a-InGaZnO4 (low density, 5.53 g/cc), O atom (bonded to 2 Ga and 1 Zn; 3.66 Å from the defect) at an O vacancy holding one H (charge -1; as H on metal; the missing O was bonded to 1 Ga and 3 Zn; nearest metals Zn at 2.0 Å, Ga at 2.2 Å, Zn at 2.5 Å, Zn at 2.5 Å and Zn at 2.7 Å); LAK on r2SCAN geometries (remark: such values missed their lab check; a learned potential made the glass; it may ionize in a larger cell; metals trap two of the electrons, and in HSE06 such forms are almost never as stable as charge +1); NQCC C_Q for ¹⁷O: 4.67 MHz